gas-phase reaction Ru(C2H5)Cp(CO)2 + HOSiH2OSiH2OH → Ru(OSiH2OSiH2OH)Cp(CO)2 + C2H6, second reactant: a molecular model of a pair of neighbouring silanols; surface modeled: silica by ωB97X-D3(BJ) => length of the newly formed H–O bond in the first product 0.98 Å, Mayer bond order between the newly bonded H and O atoms in the first product 0.89
reactant complex of the gas-phase protolysis Cu(hfac)(vtms) + CH3OH → Cu(CH3O)(vtms) + Hhfac, singlet; Hhfac: hexafluoroacetylacetone (enol), hfac: hexafluoroacetylacetonate, vtms: vinyltrimethylsilane, SiC5H12 by ωB97X-D3(BJ) => H–O distance (bond formed in the reaction) 2.67 Å, Mayer bond order for the hydrogen–oxygen bond established in the course of the reaction 0.00
reactant complex of the gas-phase protolysis Sc(acac)3 + CH3OH → Sc(CH3O)(acac)2 + Hacac, singlet; Hacac: acetylacetone (enol), acac: acetylacetonate by ωB97X-D3(BJ) => H–O distance (bond formed in the reaction) 1.92 Å, Mayer bond order for the hydrogen–oxygen bond established in the course of the reaction 0.04
reactant complex of the gas-phase protolysis Ti(CH3CH(CH3)O)4 + HI → Ti(CH3CH(CH3)O)3I + CH3CH(CH3)OH, spin multiplicity 1 by ωB97X-D3(BJ) => H–O distance (bond formed in the reaction) 1.07 Å, Mayer bond order for the hydrogen–oxygen bond established in the course of the reaction 0.62
gas-phase reaction Ru(C2H5)Cp(CO) + C6H5OH → RuH(OC6H5)(C2H5)Cp(CO), second reactant: a molecular model of a phenolic hydroxyl; surface modeled: an oxidised carbon mask, or a resist by ωB97X-D3(BJ) (remark: a species has a lower, rearranged form; the path may end in a higher isomer of the product) => distance in the product between the formerly bonded H and O atoms 3.28 Å, BO_Mayer(H–O) of the broken bond in the product 0.00
transition state for the gas-phase protolysis reaction Si(NH2)(OCH3)3 + NH3 → Si(NH2)2(OCH3)2 + CH3OH, reaction path with 2S+1 = 1 by ωB97X-D3(BJ) => H-O distance (forming bond) 1.24 Å, forming-bond H-O Mayer BO 0.43
the reactant complex of the gas-phase reaction MoCp2 + Si(OH)(CH3)(OSiH3)2 → MoH(OSi(CH3)(OSiH3)2)Cp2, triplet; second reactant: a molecular model of a silanol beside a methyl; surface modeled: a low-k organosilicate by ωB97X-D3(BJ) => distance between the H and O atoms whose bond is broken in the reaction 0.97 Å, H-O Mayer bond order (bond broken by the reaction) 0.87, Mo–H distance (bond formed in the reaction) 2.69 Å, Mayer bond order for the molybdenum–hydrogen bond established in the course of the reaction 0.05, Mo–O distance (bond formed in the reaction) 3.63 Å, Mayer bond order for the molybdenum–oxygen bond established in the course of the reaction 0.00
transition state for the gas-phase protolysis reaction SiI2(OCH3)2 + HI → SiI3OCH3 + CH3OH, reaction path with 2S+1 = 1 by ωB97X-D3(BJ) => H-O distance (forming bond) 1.04 Å, forming-bond H-O Mayer BO 0.69